Calculated properties

According to r2SCAN meta-GGA, an O atom (bonded to 2 In and 1 Zn; 3.28 Å from the defect) at an O vacancy (charge 0; the missing O was bonded to 2 In and 1 Ga; nearest metals Ga at 1.4 Å, In at 1.7 Å, In at 2.3 Å, Ga at 3.3 Å and Zn at 3.8 Å) in InGaZnO4 (amorphous, low density, 4.75 g/cm³) (remark: such values missed their lab check; a learned potential made the glass) has a nuclear quadrupole coupling constant C_Q of ¹⁷O of 5.61 MHz and a ηQ of 0.41.